Simulation summary

* Cu<sub>2</sub>HfS<sub>3</sub> (010) in P2<sub>1</sub>/m, monoclinic, film 5.5 angstroms in thickness: optB88-vdW electron affinity χ 5.09 eV
* sodium thorium fluoride (Na2ThF6) in P321, (10-10) facet, slab thickness = 15.6 Å: r²SCAN+SOC electron affinity χ 0.99 eV
* BaBiS<sub>2</sub>F (100) in P4/nmm, tetragonal, film 8.4 angstroms in thickness: HSE06 hybrid DFT electron affinity χ 3.85 eV
* ZrSn<sub>3</sub>Se<sub>8</sub> in P2/m, monoclinic, 2D sheet, 1 layer thick: HSE06+D3 electron affinity χ 5.73 eV
* TmVO<sub>4</sub> (110) in I4<sub>1</sub>/amd, tetragonal, film 5.0 angstroms in thickness: r2SCAN meta-GGA electron affinity χ 6.22 eV
* BaGaAlTe4, (100) film, about 8 Å thick (on the ordered crystal's own axes): DFT-LDA electron affinity χ 4.08 eV
* Na<sub>2</sub>InGaSe<sub>4</sub> (100) in I-4, tetragonal, film 6.7 angstroms in thickness: HSE06 hybrid DFT electron affinity χ 3.79 eV
* PtSSe in P-3m1, trigonal, 2D sheet, 1 layer thick: rVV10 (remark: doubtful) electron affinity χ 5.06 eV
* InAl<sub>3</sub>P<sub>4</sub> (010) in Cm, monoclinic, film 9.8 angstroms in thickness: mBEEF electron affinity χ 3.87 eV
* In2Ga4Te3S3 in Cm, sheet, 1 layer: vdW-DF-cx (remark: doubtful) electron affinity χ 3.95 eV
* RbVBr<sub>3</sub>, (10-10)-cut slab, approximately 13 Å thick: BEEF-vdW electron affinity χ 2.42 eV
* CdCo2F6 in P-31m, (10-11) surface, 13.2 Å film: HSE06 hybrid DFT electron affinity χ 3.78 eV